PBE gives Ba₂ZrTiO₆ [Pmm2] (remark: doubtful) a mh* (harmonic average over directions) of 1.223 m_0. PBEsol gives ScBiAl₂O₆ [I4̄2m] a mh* (harmonic average over directions) of 1.022 m_0. LDA predicts that NaCaHfNbO6 [F-43m] (remark: doubtful) has a mh* (harmonic average over directions) of 1.432 m_0. optB88-vdW predicts that ordered W₀.₅Mo₀.₅S₂ [P6̄m2] has a mh* (harmonic average over directions) of 0.677 m_0. PW91 gives SnZnTe₂ [P6̄m2] a mh* (harmonic average over directions) of 0.595 m_0. GLLB-SC predicts that ordered Si₀.₅Ge₀.₅ [C2/m] (+1.5% (100) biaxial strain, out-of-plane dimension fixed) has a mh* (harmonic average over directions) of 0.133 m_0. PBEsol predicts that Sc2InAlO6 [R3] (+2% biaxial strain in the (0001) plane) (remark: doubtful) has a mh* (harmonic average over directions) of 1.178 m_0. PBEsol predicts that Sb₂ScAlO₆ [C2/m] (remark: doubtful) has a mh* (harmonic average over directions) of 1.521 m_0.